{"compound": "monoclinic Ta₃VSe₈", "space_group": "C2/m", "method": "r2SCAN", "remark": "doubtful: it includes the strain energy of another functional's geometry", "formation energy from the elements [eV atom⁻¹]": -0.9}